{"compound": "monoclinic ZrO2", "space_group": "P21/c", "system": "Cl replacing O adjacent to Al replacing Zr, charge +1, spin 1/2, on the O site with 3 Zr at a mean 2.09 Å, about C1 symmetry, nucleus: O with 4 Zr at 2.14 to 2.41 Å, 2.51 Å from the atom with the most spin", "method": "HSE", "remark": "this charge is never the stable one", "p-projected spin magnetization within the atom's PAW sphere [electrons]": 0.023}
{"compound": "quartz (SiO2)", "space_group": "P3221", "system": "S replacing O adjacent to B replacing Si, charge +2, spin 1/2, about C1 symmetry, nucleus: O with 2 Si at 1.60 to 1.65 Å, 2.97 Å from the atom with the most spin", "method": "HSE", "p-projected spin magnetization within the atom's PAW sphere [electrons]": 0.008}
{"compound": "tetragonal GeO2", "system": "N replacing O adjacent to N replacing O, charge +1, spin 1/2, about C1 symmetry, nucleus: N with 1 N at 1.44 Å and 2 Ge at 1.92 to 1.93 Å, part of the defect and with the most spin", "method": "HSE", "remark": "this charge is never the stable one", "p-projected spin magnetization within the atom's PAW sphere [electrons]": 0.492}
{"compound": "beta-Ga2O3", "system": "H interstitial defect adjacent to Fe replacing Ga, charge 0, spin 2, on the Ga site with 6 O at a mean 2.00 Å, about C1 symmetry, nucleus: O with 2 Ga at 1.80 to 1.89 Å and 1 Fe at 2.06 Å, 2.06 Å from the atom with the most spin", "method": "HSE", "p-projected spin magnetization within the atom's PAW sphere [electrons]": 0.032}
{"compound": "monoclinic HfO2", "space_group": "P21/c", "system": "F on O's site next to Mg on Hf's site, charge 0, spin 1/2, on the O site with 3 Hf at a mean 2.08 Å, about C1 symmetry, nucleus: O with 3 Hf at 2.03 to 2.16 Å, 2.88 Å from the atom with the most spin", "method": "HSE", "remark": "this charge is never the stable one", "p-projected spin magnetization within the atom's PAW sphere [electrons]": 0.026}
{"compound": "AlN", "system": "Al vacancy adjacent to Zr replacing Al, charge 0, spin 1, about Cs symmetry, nucleus: N with 2 Al at 1.81 Å and 1 Zr at 1.95 Å, 3.31 Å from the atom with the most spin", "method": "HSE", "p-projected spin magnetization within the atom's PAW sphere [electrons]": 0.028}
{"compound": "hexagonal BN", "system": "B antisite on the N site adjacent to Al replacing B, at the measured lattice, charge +1, spin 1/2, about Cs symmetry, nucleus: N with 3 B at 1.45 Å, 3.13 Å from the atom with the most spin", "method": "HSE", "p-projected spin magnetization within the atom's PAW sphere [electrons]": 0.009}
{"compound": "rutile SnO2", "system": "Zn replacing Sn adjacent to Sb replacing Sn, charge +1, spin 1, about C1 symmetry, nucleus: O with 2 Sn at 2.14 to 2.16 Å and 1 Zn at 2.29 Å, with the most spin", "method": "HSE", "p-projected spin magnetization within the atom's PAW sphere [electrons]": 0.731}
{"compound": "hafnon (HfSiO4)", "system": "Sn replacing Hf, charge +1, spin 1/2, about C1 symmetry, nucleus: O with 1 Si at 1.61 Å, 1 Sn at 2.22 Å and 1 Hf at 2.26 Å, 2.52 Å from the atom with the most spin", "method": "HSE", "p-projected spin magnetization within the atom's PAW sphere [electrons]": 0.042}
{"compound": "ordered Hf0.5Zr0.5O2", "space_group": "Pc", "system": "O vacancy adjacent to Sc replacing Hf, polar orthorhombic phase, Hf and Zr in alternate (001) planes, charge +2, spin 1/2, on the O site with 2 Hf and 1 Zr at a mean 2.11 Å, about C1 symmetry, nucleus: O with 1 Hf at 2.09 Å and 2 Zr at 2.10 to 2.16 Å, 2.6 Å from the atom with the most spin", "method": "HSE", "p-projected spin magnetization within the atom's PAW sphere [electrons]": 0.030}
{"compound": "sapphire (Al2O3)", "system": "Ca replacing Al adjacent to C replacing O, charge -1, spin 1, about C1 symmetry, nucleus: O with 4 Al at 1.85 to 2.01 Å, 2.63 Å from the atom with the most spin", "method": "HSE", "p-projected spin magnetization within the atom's PAW sphere [electrons]": 0.036}
{"compound": "GaN", "system": "Pt replacing Ga, charge -1, spin 1, about C3v symmetry, nucleus: N with 3 Ga at 1.90 to 1.91 Å and 1 Pt at 2.18 Å, 2.18 Å from the atom with the most spin, mean of 3 alike", "method": "HSE", "p-projected spin magnetization within the atom's PAW sphere [electrons]": 0.121}
{"compound": "A-type La2O3", "system": "Si replacing La adjacent to N replacing O, charge +3, spin 1/2, on the O site with 4 La at a mean 2.39 Å, about C1 symmetry, nucleus: O with 1 N at 1.36 Å and 4 La at 2.71 to 3.03 Å, 1.36 Å from the atom with the most spin", "method": "HSE", "p-projected spin magnetization within the atom's PAW sphere [electrons]": 0.224}
{"compound": "zircon-type ZrSiO4", "system": "P replacing Si adjacent to F replacing O, charge +1, spin 1/2, about Cs symmetry, nucleus: O with 1 Si at 1.65 Å and 2 Zr at 2.18 to 2.25 Å, 2.57 Å from the atom with the most spin", "method": "HSE", "remark": "this charge is never the stable one", "p-projected spin magnetization within the atom's PAW sphere [electrons]": 0.045}